DFT results

crystal & symmetry & case & functional & remark & result \\
\hline
Ga$_2$InAs$_3$ & I-4m2, tetragonal & (001) in-plane biaxial strain of +1.6%, no out-of-plane cell relaxation & PBEsol & - & energy relative to the unstrained cell 5.063 meV/atom; mean in-plane stress, positive in tension 2.115 GPa \\
SnAlLi$_5$Ag & R3m, rhombohedral & uniaxially strained by -1.6% along [0001] & PET-OMAD-S (machine-learned potential) & - & energy relative to the unstrained cell 1.212 meV/atom; uniaxial stress, positive in tension -1.468 GPa \\
ordered SnSe$_{0.75}$S$_{0.25}$ & Pm-3m, cubic & biaxially strained by +2.4% in the (111) plane & PBE & doubtful & energy relative to the unstrained cell 7.270 meV/atom \\
Zn$_5$MgO$_6$ & Cm, monoclinic & [100] axis strained by -3%, remaining dimensions unchanged & MACE-MPA-0 (machine-learned potential) & - & energy relative to the unstrained cell 6.491 meV/atom; uniaxial stress, positive in tension -5.672 GPa \\